Formula & Case & Method & Remark & Smallest bond length d(Si–C) [Å] & Maximum Si–C bond length [Å] & Distance from adsorbate Si to the bonded surface O atom [Å] & Height z (z = 0 at the top heavy atom of the adsorbate-free surface) [Å] \\
\hline
amorphous Ta$_{2}$O$_{5}$ with 4.7 OH groups/nm² & Si atom (in C3H9Si; bonded to 3 C, and to O of the surface) of reacted SiMe3Cl (split into C3H9Si (on O) and Cl (with no bond to the surface)), surface coverage 0.79 nm⁻² & r2SCAN+rVV10 & one small patch, and a learned potential made the glass; the surface is metastable, as it has a lower form; other products may be lower & 1.85 & 1.86 & 1.70 & -0.6 \\